Compound; Symmetry; Functional; Result
InSbS2; Pc; r2SCAN; "density 4.47 g/cm³; energy above competing phases 233 meV/atom; cohesive energy 3.03 eV/atom"
lutetium zinc silicide (LuZnSi); P-6m2; r2SCAN; "density 8.07 g/cm³; energy above competing phases 11 meV/atom; cohesive energy 4.11 eV/atom; states at Fermi level 0.33 per eV per atom"